## rhombohedral ScGa<sub>2</sub>AlO<sub>6</sub> (R3, #146), +3% biaxial strain in the (0001) plane
GW (G₀W₀@PBE) results
theoretical smallest valence-to-conduction band gap at the same k-point: 4.728 eV

## rhombohedral zinc metasilicate (R32, #155)
LDA results
theoretical smallest valence-to-conduction band gap at the same k-point: 3.618 eV